Simulation summary

1. polar orthorhombic (Pca21) ZrO2 with Er on 6.25% of the cation sites and compensating vacancies on 1.56% of the O sites, fully relaxed, one Zr30Er2O63 SQS, uniform shift-across (SA) switching path through Pbcm, O passing through the cation planes: PBEsol (remark: the same calculation in r2SCAN+rVV10 missed its lab check; real films switch at far lower fields) homogeneous-switching coercive field from the path's steepest slope, forward 15.8 MV/cm, intrinsic Ec from the steepest slope of the path (backward) 14.7 MV/cm
2. Pca21-phase ZrO2 doped with 3.12% Ga and 3.12% Sc (cation-site basis) and containing 1.56% compensating O vacancies (O-site basis), fully relaxed at zero stress, one Zr30GaScO63 special quasirandom structure, uniform switching path that exchanges the polar and spacer layers: PBEsol (remark: the same calculation in r2SCAN+rVV10 missed its lab check; real films switch at far lower fields) homogeneous-switching coercive field from the path's steepest slope, forward 6.9 MV/cm, intrinsic Ec from the steepest slope of the path (backward) 5.6 MV/cm
3. polar orthorhombic (Pca21) HfO2 with Gd on 3.12% of the cation sites, Sc on 3.12% of the cation sites and compensating vacancies on 1.56% of the O sites, stress-free, one quasi-random Hf30GdScO63 cell, uniform polarization reversal with the polar and spacer layers swapping roles: LDA (remark: the same calculation in r2SCAN+rVV10 missed its lab check; another path to the same state is lower; real films switch at far lower fields) homogeneous-switching coercive field from the path's steepest slope, forward 22.3 MV/cm, intrinsic Ec from the steepest slope of the path (backward) 17.1 MV/cm
4. wz-ZnO with a cation-site Mg concentration of 16.7%, (0001) epitaxial film, biaxial strain of 0%, alloy modelled by one Zn40Mg8O48 SQS, spatially uniform P reversal passing through hexagonal BN-like layers: r²SCAN (remark: the same calculation in r2SCAN+rVV10 missed its lab check; real films switch at far lower fields) homogeneous-switching coercive field from the path's steepest slope, forward 26.0 MV/cm, intrinsic Ec from the steepest slope of the path (backward) 25.9 MV/cm
5. polar orthorhombic (Pca21) HfO2 with Ce on 6.25% of the cation sites, (111) film at 0% biaxial strain, one quasi-random Hf30Ce2O64 cell, uniform polarization reversal through the tetragonal structure: PBEsol (remark: the same calculation in r2SCAN+rVV10 missed its lab check; real films switch at far lower fields) homogeneous-switching coercive field from the path's steepest slope, forward 15.5 MV/cm, intrinsic Ec from the steepest slope of the path (backward) 15.4 MV/cm
6. wurtzite AlN with Lu on 16.7% of the cation sites, (0001) film at +3% biaxial strain, one quasi-random Al40Lu8N48 cell, uniform polarization reversal through the layered hexagonal structure: PBEsol (remark: the same calculation in r2SCAN+rVV10 missed its lab check; real films switch at far lower fields) homogeneous-switching coercive field from the path's steepest slope, forward 17.3 MV/cm, intrinsic Ec from the steepest slope of the path (backward) 17.3 MV/cm
7. germanium-doped wurtzite Al0.67Sc0.33N (6.25% of the cation sites) with 2.08% compensating cation vacancies, 0 GPa, one Al28Sc16Ge3N48 quasirandom supercell, spatially uniform +P to −P switching through P6_3/mmc: r2SCAN+rVV10 (remark: this method missed its lab check; real films switch at far lower fields) homogeneous-switching coercive field from the path's steepest slope, forward 14.7 MV/cm, intrinsic Ec from the steepest slope of the path (backward) 15.6 MV/cm
8. polar orthorhombic Hf0.5Zr0.5O2 with both Sn substitution (6.25% of cation sites) and uncompensated O-site vacancies (3.12% of O sites), fully relaxed, one Hf15Zr15Sn2O62 SQS, uniform shift-across (SA) switching path through Pbcm, O passing through the cation planes: LDA (remark: the same calculation in r2SCAN+rVV10 missed its lab check; real films switch at far lower fields) homogeneous-switching coercive field from the path's steepest slope, forward 14.9 MV/cm, intrinsic Ec from the steepest slope of the path (backward) 15.1 MV/cm
9. wz-Al0.67Sc0.33N with a cation-site Ga concentration of 16.7%, (0001) epitaxial film, biaxial strain of -1%, alloy modelled by one Al24Sc16Ga8N48 SQS, spatially uniform P reversal passing through hexagonal BN-like layers: PBEsol (remark: the same calculation in r2SCAN+rVV10 missed its lab check; real films switch at far lower fields) homogeneous-switching coercive field from the path's steepest slope, forward 24.8 MV/cm, intrinsic Ec from the steepest slope of the path (backward) 24.8 MV/cm
10. polar orthorhombic Hf0.25Zr0.75O2 (space group Pca2₁), zero external stress, single Zr24Hf8O64 SQS cell, concerted ferroelectric switching via tetragonal geometry: PBEsol (remark: the same calculation in r2SCAN+rVV10 missed its lab check; real films switch at far lower fields) homogeneous-switching coercive field from the path's steepest slope, forward 12.4 MV/cm, intrinsic Ec from the steepest slope of the path (backward) 12.4 MV/cm
11. polar orthorhombic HfO2 (space group 29) with a cation-site Te fraction of 3.12%, zero external stress, single Hf31TeO64 SQS cell, concerted ferroelectric switching via tetragonal geometry: r²SCAN (remark: the same calculation in r2SCAN+rVV10 missed its lab check; real films switch at far lower fields) homogeneous-switching coercive field from the path's steepest slope, forward 22.4 MV/cm, intrinsic Ec from the steepest slope of the path (backward) 22.5 MV/cm
12. polar orthorhombic (Pca21) HfO2 with Ba on 3.12% of the cation sites and compensating vacancies on 1.56% of the O sites, fully relaxed, one Hf31BaO63 SQS, uniform shift-across (SA) switching path through Pbcm, O passing through the cation planes: PBEsol (remark: the same calculation in r2SCAN+rVV10 missed its lab check; real films switch at far lower fields) homogeneous-switching coercive field from the path's steepest slope, forward 20.1 MV/cm, intrinsic Ec from the steepest slope of the path (backward) 18.7 MV/cm
13. wurtzite GaN with Ti on 12.5% of the cation sites and compensating vacancies on 4.17% of the cation sites, stress-free, one quasi-random Ga40Ti6N48 cell, uniform polarization reversal through the layered hexagonal structure: PBEsol (remark: the same calculation in r2SCAN+rVV10 missed its lab check; real films switch at far lower fields) homogeneous-switching coercive field from the path's steepest slope, forward 28.9 MV/cm, intrinsic Ec from the steepest slope of the path (backward) 26.0 MV/cm
14. polar orthorhombic (Pca21) Hf0.5Zr0.5O2 with Sc on 6.25% of the cation sites and compensating vacancies on 1.56% of the O sites, ε = +2% (biaxial), (001) film, Hf15Zr15Sc2O63 SQS supercell, uniform P reversal, oxygen moving across the cation planes via a Pbcm structure: r²SCAN (remark: the same calculation in r2SCAN+rVV10 missed its lab check; real films switch at far lower fields) homogeneous-switching coercive field from the path's steepest slope, forward 17.3 MV/cm, intrinsic Ec from the steepest slope of the path (backward) 17.0 MV/cm
15. polar orthorhombic ZrO2 with both Si substitution (3.12% of cation sites) and uncompensated O-site vacancies (3.12% of O sites), zero external stress, single Zr31SiO62 SQS cell, concerted ferroelectric switching via tetragonal geometry: r2SCAN+rVV10 (remark: this method missed its lab check; real films switch at far lower fields) homogeneous-switching coercive field from the path's steepest slope, forward 7.5 MV/cm, intrinsic Ec from the steepest slope of the path (backward) 6.7 MV/cm
16. polar orthorhombic (Pca21) HfO2 with Ti on 18.8% of the cation sites, stress-free, one quasi-random Hf26Ti6O64 cell, uniform polarization reversal through the tetragonal structure: PBEsol (remark: the same calculation in r2SCAN+rVV10 missed its lab check; the tetragonal structure is distorted; real films switch at far lower fields) homogeneous-switching coercive field from the path's steepest slope, forward 16.1 MV/cm, intrinsic Ec from the steepest slope of the path (backward) 11.4 MV/cm